DFT-PBEsol run on D03 Fe3Ge, manganese substitutional on germanium, 1 in 8 finished: substitution energy = 0.93 eV
rMS-RPBEl run on Ti3MoSi4 (Pmmm), Re substituting for Mo, 1 in 4 (remark: doubtful: it includes the strain energy of another functional's geometry) finished: substitution energy = 0.56 eV
DFT-HSE06 run on Zr5Sb3Se (P63/mcm, No. 193), sulfur substitutional on selenium, 1 in 4 finished: substitution energy = -0.97 eV
DFT-HSE06 run on ordered Ga0.75Al0.25P0.875Sb0.125 (P1, No. 1), magnesium substitutional on aluminum (next to 2 P and 2 Sb), 1 in 4 finished: substitution energy = 0.67 eV
DFT (LDA) run on ScTlGeBr6 (P312, No. 149), lead substitutional on thallium, 1 in 6 (remark: doubtful: it includes the strain energy of another functional's geometry) finished: substitution energy = 1.42 eV
DFT-HSE06 run on Mg13Ag2 (P-1), Au substituting for Ag, 1 in 6 finished: substitution energy = -0.91 eV
DFT-HSE06 run on hafnium nickel silicide (HfNi2Si2) (I4/mmm, No. 139), lanthanum substitutional on hafnium, 1 in 5 finished: substitution energy = 0.64 eV
AM05 run on Sr3BSbO3 (P63/mmc, No. 194), bismuth substitutional on antimony, 1 in 6 (remark: doubtful: it includes the strain energy of another functional's geometry) finished: substitution energy = 0.33 eV
SevenNet-l3i5 (machine-learned potential) run on Zr4Ti3N7 (P-1), Fe substituting for Ti (site 2 of 2), 1 in 6 finished: substitution energy = 3.80 eV
DFT (LDA) run on sodium molybdate (Fddd, No. 70), niobium substitutional on molybdenum, 1 in 4 (remark: doubtful: it includes the strain energy of another functional's geometry) finished: substitution energy = 1.19 eV
DFT-HSE06 run on Ga6NP2As3 (Pm, No. 6), oxygen substitutional on nitrogen, 1 in 4 (remark: doubtful) finished: substitution energy = -2.60 eV
r²SCAN+D4 run on 3R-silver indium oxide, mercury substitutional on indium, 1 in 7 finished: substitution energy = 4.84 eV
DFT-HSE06 run on Ti3AgCu4 intermetallic (Pmm2, No. 25), indium substitutional on silver, 1 in 4 (remark: doubtful: it includes the strain energy of another functional's geometry) finished: substitution energy = -0.42 eV
DFT-r2SCAN run on Heusler FeCo2Ge (Fm-3m, No. 225), tin substitutional on cobalt, 1 in 16 finished: substitution energy = 4.28 eV
WC run on Ca3Cu4 (R-3), Au substituting for Cu (site 1 of 3), 1 in 16 (remark: doubtful: it includes the strain energy of another functional's geometry) finished: substitution energy = -1.45 eV
SevenNet-0 (machine-learned potential) run on scandium zirconium nitride (Sc5ZrN6) (C2/m, No. 12), carbon substitutional on nitrogen (site 2 of 2), 1 in 18 finished: substitution energy = 2.76 eV
SevenNet-0 (machine-learned potential) run on ordered HfSSe0.25Te0.75 (P3m1, No. 156), bromine substitutional on sulfur (site 2 of 4), 1 in 12 (remark: doubtful: it includes the strain energy of another functional's geometry) finished: substitution energy = -0.09 eV
SevenNet-l3i5+D3(BJ) (machine-learned potential) run on UI2O8 (P21/c, No. 14), phosphorus substitutional on oxygen (site 2 of 4), 1 in 32 finished: substitution energy = 4.90 eV
DFT-PBEsol run on Y2RuNi3P4 (P-4m2), As substituting for P (site 2 of 3), 1 in 16 finished: substitution energy = 0.74 eV
PET-OMat-S (machine-learned potential) run on CaRuZn intermetallic (C2/m, No. 12), lanthanum substitutional on calcium, 1 in 12 finished: substitution energy = -0.28 eV
DFT-r2SCAN run on manganese silicide (Mn5Si3) (P63/mcm, No. 193), iron substitutional on manganese (15-fold site), 1 in 20 (remark: doubtful: it includes the strain energy of another functional's geometry) finished: substitution energy = 0.20 eV
r²SCAN+SOC run on GaAl3As3Sb (Amm2), Sn substituting for Al (next to 2 As and 2 Sb), 1 in 12 finished: substitution energy = 1.73 eV
DFT (LDA) run on B11 TiAu (P4/nmm, No. 129), yttrium substitutional on titanium, 1 in 16 (remark: doubtful: it includes the strain energy of another functional's geometry) finished: substitution energy = 0.70 eV
OFR2 run on Ti3TaRu2 (P4/mmm), Nb substituting for Ta, 1 in 4 (remark: doubtful: it includes the strain energy of another functional's geometry) finished: substitution energy = 0.00 eV